Computed values

According to r²SCAN, Cr3Si-type Mo3Sn has a density of states within about 0.4 eV of the Fermi level of 0.548 states/eV per atom. At the LDA level, Al4Ca2GeSn (Cmmm) shows a density of states within about 0.4 eV of the Fermi level of 0.435 states/eV per atom. At the HSE06 level, VCoSi (P63/mmc) shows a density of states within about 0.4 eV of the Fermi level of 0.622 states/eV per atom. According to MS1, CoIr4Ni2Pt (P-4m2) (1 + 1 superlattice) has a density of states within about 0.4 eV of the Fermi level of 1.126 states/eV per atom. According to r²SCAN, Ir5W (Cmmm) has a density of states within about 0.4 eV of the Fermi level of 0.604 states/eV per atom. According to HSE06, PbTi3 (Pm-3n) (remark: doubtful: the cells may be in different spin or electronic states, so their differences needn't come from the stated change) has a density of states within about 0.4 eV of the Fermi level of 0.404 states/eV per atom. At the TASK level, Ni2S6Te (P-31m) shows a density of states within about 0.4 eV of the Fermi level of 0.522 states/eV per atom. At the TM level, Ni2Pd2TiZr (Cmm2) (2 + 2 superlattice) shows a density of states within about 0.4 eV of the Fermi level of 0.753 states/eV per atom. According to HSE06, Ir2PdPt2V (Cm) (2 + 2 superlattice) has a density of states within about 0.4 eV of the Fermi level of 0.784 states/eV per atom. At the AM05 level, GaScTi (P4/nmm) shows a density of states within about 0.4 eV of the Fermi level of 1.098 states/eV per atom. According to GGA-PBEsol, AuBaMg2Zn (I4mm) has a density of states within about 0.4 eV of the Fermi level of 0.648 states/eV per atom. According to LDA, FeCoGaGe (P4/nmm) (1 + 1 superlattice) has a density of states within about 0.4 eV of the Fermi level of 0.614 states/eV per atom. According to r²SCAN, Hf3NiPt2 (P21/m) has a density of states within about 0.4 eV of the Fermi level of 0.638 states/eV per atom. According to LDA, BCGePTi4 (P-6m2) (2 + 2 superlattice) has a density of states within about 0.4 eV of the Fermi level of 0.461 states/eV per atom. According to BLYP, TiNbMoRu4Ag (P4/mmm) (1 + 1 superlattice) has a density of states within about 0.4 eV of the Fermi level of 0.649 states/eV per atom. At the LDA level, GeNiSi (P4/nmm) (1 + 1 superlattice) shows a density of states within about 0.4 eV of the Fermi level of 0.320 states/eV per atom. At the GGA-PBEsol level, BFeMn (P4/mbm) (1 + 1 superlattice) shows a density of states within about 0.4 eV of the Fermi level of 1.011 states/eV per atom, a spin polarisation near the Fermi level of 9.52 % and a largest spin moment on one atom of 1.160 μB. At the HISS level, AgAuTi2 (P2/m) (4 + 4 superlattice) shows a density of states within about 0.4 eV of the Fermi level of 0.450 states/eV per atom, a spin polarisation near the Fermi level of -6.16 % and a largest spin moment on one atom of 1.576 μB. At the HSE06 level, Ag4BaMg6Sr (Pmmm) (1 + 1 superlattice) shows a density of states within about 0.4 eV of the Fermi level of 0.462 states/eV per atom. According to LDA, AgBaPdSb2 (P4/nmm) has a density of states within about 0.4 eV of the Fermi level of 0.360 states/eV per atom. At the HSE06 level, Ca2Pd4SnGeSi2 (P4mm) (2 + 2 superlattice) shows a density of states within about 0.4 eV of the Fermi level of 0.393 states/eV per atom. At the r²SCAN level, FeSe2Zr6 (P-62m) shows a density of states within about 0.4 eV of the Fermi level of 0.751 states/eV per atom. According to LDA, AuCuMg4Sr2 (C2/m) (2 + 2 superlattice) has a density of states within about 0.4 eV of the Fermi level of 0.564 states/eV per atom. At the r²SCAN level, NiRhW (Amm2) (1 + 1 superlattice) shows a density of states within about 0.4 eV of the Fermi level of 0.663 states/eV per atom. At the GGA-PBEsol level, LaZrCo2Si2 (P-3m1) shows a density of states within about 0.4 eV of the Fermi level of 0.814 states/eV per atom. At the HSE06 level, Cu4Pd3Pt3 (P2/m) (1 + 1 superlattice) shows a density of states within about 0.4 eV of the Fermi level of 0.562 states/eV per atom. According to BEEF-vdW, CHf2Zr2 (P4/mmm) (3 + 3 superlattice) has a density of states within about 0.4 eV of the Fermi level of 1.149 states/eV per atom. According to HSE06, AsBiHg4Sr (R-3m) (2 + 2 superlattice) has a density of states within about 0.4 eV of the Fermi level of 0.282 states/eV per atom. According to WC, AuSr2 (Fm-3m) has a density of states within about 0.4 eV of the Fermi level of 0.945 states/eV per atom. At the vdW-DF2 level, Zr4CoPt (I422) shows a density of states within about 0.4 eV of the Fermi level of 1.268 states/eV per atom. According to WC, SZr (P63/mmc) has a density of states within about 0.4 eV of the Fermi level of 0.411 states/eV per atom. At the MS2 level, AlFe3GeSi (P4/mmm) (1 + 1 superlattice) shows a density of states within about 0.4 eV of the Fermi level of 0.463 states/eV per atom.